Calculated properties

TaIrCo6 [P4/mmm]
functional: PBEsol
a-axis lattice constant: 3.563 Å
c lattice constant: 7.182 Å
theoretical density: 13.23 g/cm³
mean nearest-neighbour (NN) spacing: 2.502 Å

ordered HfTe₀.₅Se₀.₅ [No. 187]
functional: SevenNet-l3i5 (machine-learned potential)
polycrystalline shear modulus in the Voigt-Reuss-Hill approximation: 59.70 GPa
E_Hill: 152.9 GPa
stiffness matrix element C11: 164.7 GPa
stiffness matrix element C12: 78.65 GPa
stiffness matrix element C13: 82.83 GPa
stiffness matrix element C33: 243.1 GPa

FeScSrBaO₆ [No. 216]
functional: PBEsol
remark: not the ground state
bulk modulus B: 163 GPa

GaFe₅ [No. 65]
functional: mBEEF
net magnetic moment μ: 2.18 μB/atom

ScSrBaSbO₆ [No. 146]
functional: AK13
calculated E_g^dir: 4.164 eV

PdPt₅S₁₂ [No. 12], -0.8% uniaxial strain parallel to [100]
functional: vdW-DF-C09
calculated E_g^dir: 0.720 eV

GaNbO4 [P2/c]
functional: evGW@r2SCAN
calculated VBM–CBM gap: 5.33 eV

Ga₅NiCoRu₃ [No. 99], at 8 GPa
functional: HSEsol
calculated VBM–CBM gap: 0.00 eV